Calculated properties

Compound, Space group, Case, Method, Result
Ag4S3O3, P1, -, PBEsol, wavenumber of the lowest-lying optical phonon at the Brillouin zone centre (negative if imaginary) 73.89 1/cm
Cs₂GeCl₅I, I4mm, +0.75% equibiaxial strain in (110), HSE06, computed lowest direct bandgap 2.208 eV